Calculated properties

Ag replacing Hg (AgHg) (next to 4 S) in Hg3Zn5S3Se5 in P3m1 (1 in 9) was studied in DFT-r2SCAN (remark: doubtful), where its net spin magnetic moment per cell equals 0.249 μ_B and its highest spin moment of any atom equals 0.040 μ_B.